Simulation summary

DFT-PBE gives Ni<sub>2</sub>Ge (nickel germanide) (space group Pnma, orthorhombic) (-1.5% biaxial strain in the (010) plane) a first-shell Ni bond distance (max.) of 2.780 Å and an out-of-plane strain normal to (010) of 1.581 %.